Calculated properties

rhombohedral C60 polymer (C) (R-3m, rhombohedral); r2SCAN+rVV10; shear modulus 41 GPa; Young's modulus 98 GPa; vs experiment: C (diamond, Fd-3m): shear modulus = 535.7 GPa (isotropic polycrystal average), Young's modulus = 1200 GPa (natural diamond)
W31Ru (Fm-3m, cubic); r²SCAN; shear modulus 156 GPa; Young's modulus 402 GPa
Th2CN (R-3m); r²SCAN; shear modulus 88 GPa; Young's modulus 226 GPa
Mg2HgSe3 (Cc); r²SCAN; shear modulus 16 GPa; Young's modulus 44 GPa
AgCu2SbSe4 (I-42m, tetragonal); r²SCAN; shear modulus 19 GPa; Young's modulus 51 GPa
Na7Ti16O32 (I-42m, tetragonal); r²SCAN; shear modulus 56 GPa; Young's modulus 149 GPa
In3CrO6 (R-3); r2SCAN+U; shear modulus 72 GPa; Young's modulus 191 GPa
Ca5SiO4(PO4)2 (P212121); r²SCAN; shear modulus 45 GPa; Young's modulus 112 GPa; vs experiment: Ca5SiO4(PO4)2 (silicocarnotite, Pnma): Young's modulus = 80 GPa (sintered bulk ceramic)
Cu2AlBSe4 (I-4, tetragonal); r²SCAN; shear modulus 40 GPa; Young's modulus 104 GPa
FeB-type ZrSi; r²SCAN; shear modulus 99 GPa; Young's modulus 243 GPa
Hg2GeTe4 (I-4, tetragonal); r²SCAN; shear modulus 15 GPa; Young's modulus 38 GPa
TlAgTe (I4/m); r2SCAN+rVV10; shear modulus 10 GPa; Young's modulus 28 GPa